First-principles data

TiN(111), with a full layer of O in the places of the next N, and H on one O in three, H2 adsorbed on a full inhibitor layer of trimethoxy(propyl)silane (bound by Si(nPr)(OMe)3 + H* → SiC5H13O2* + CH4O; 1.8 per nm²), 1.62 nm² cell, gas at 10 Pa; transition-state theory on rev-vdW-DF2//r2SCAN+rVV10 (remark: r2SCAN+rVV10 missed its lab check on layers' densities and losses); lg θeq for molecular adsorption at 250 °C, with no reactions considered -7.6